DFT results

* a-HfO2 carrying 6.7 OH nm⁻², 3.3 nm⁻² of which were then replaced by Cl, recoil ejection of HfCl2 from the surface, outward-normal kick to the whole HfCl2 group incl. shared ligands, 5 Hf-O and 2 Cl-Hf bonds to the surface, Hf 3.39 Å below the highest atom, 1.19 nm² cell, 0 K: r2SCAN molecular dynamics (remark: not checked against measurements; a learned potential made the glass) outward kinetic energy left to the HfCl2(OH)2 once it has escaped (estimated after a recoil of 20.24 eV) 1.22 eV, outward kinetic energy left to the HfCl2(OH)2 once it has escaped (estimated after a recoil of 22.77 eV) 2.87 eV, outward kinetic energy left to the HfCl2(OH)2 once it has escaped (estimated after a recoil of 28.97 eV) 7.78 eV